Calculated properties

Q: What does r2SCAN meta-GGA give for ZrNiGa (P-62m)?
A: The mean Bader charge (Zr) is 1.56 e, the mean Bader charge (Ni) is -1.18 e and the mean Bader charge (Ga) is -0.38 e.

Task: estimate the r2SCAN meta-GGA result for Pd2RhHf (P4/mmm).
Answer: mean Bader charge (Hf) 1.81 e, mean Bader charge (Rh) -0.64 e and mean Bader charge (Pd) -0.58 e

Q: What does r2SCAN meta-GGA give for GaPdBa (C2/m)?
A: The mean Bader charge (Ba) is 1.23 e, the mean Bader charge (Pd) is -0.93 e and the mean Bader charge (Ga) is -0.30 e.

Task: estimate the r2SCAN meta-GGA result for Mg4Li3NaF12 (Im-3).
Answer: mean Bader charge (Na) 0.92 e, mean Bader charge (Li) 0.92 e, mean Bader charge (Mg) 1.79 e and mean Bader charge (F) -0.90 e